First-principles data

Crystal	System	Method	Remark	Effective coordination number of Ti	Largest displacement of Ti from its ideal site [Å]	Largest displacement of O from its ideal site [Å]
TiO2 in the rutile structure with Y on 4 of the Ti sites and vacancies on 2 of the O sites in 8 formula units	space group P1, fully optimized lattice, most stable atomic arrangement found	PBEsol	not checked against measurements; the rutile cell is probably only metastable	4.6	0.79	1.04